Computed values

amorphous SiO₂ film surface with an areal OH density of 4.1/nm², reaction O-H* + AlMe2(OiPr) → O-AlMe(OiPr)* + CH4 (AlMe2(OiPr) = isopropoxodimethylaluminium), in-plane cell area 1.45 nm², pressure of the gas 10 Pa by transition-state theory on rev-vdW-DF2//r²SCAN+rVV10 (remark: this method missed its lab check on sticking probabilities; one patch of a glass that a learned potential made; the adsorbed and transition states count from slightly different forms of the surface; the slab has a lower form; with estimated vibrations) -> log10 of the site-normalized net reaction rate in s⁻¹ at 150 °C, with competing channels neglected 4.3, log10 of the site-normalized net reaction rate in s⁻¹ at 250 °C, with competing channels neglected 4.3, log10 of the site-normalized net reaction rate in s⁻¹ at 350 °C, with competing channels neglected 4.0, log10 of the site-normalized net reaction rate in s⁻¹ at 450 °C, with competing channels neglected 3.2